{"compound": "SrAl₂HfO₆", "space_group": "#155", "method": "LDA", "remark": "doubtful", "orientationally averaged effective hole mass (harmonic average) [m_0]": 1.957}
{"compound": "cesium silver antimony chloride double perovskite", "system": "+2% biaxial strain in the (110) plane", "method": "r2SCAN", "orientationally averaged effective hole mass (harmonic average) [m_0]": 0.409, "strain energy per atom [meV/atom]": 2.816, "avg. in-plane stress (+ = tension) [GPa]": 0.800}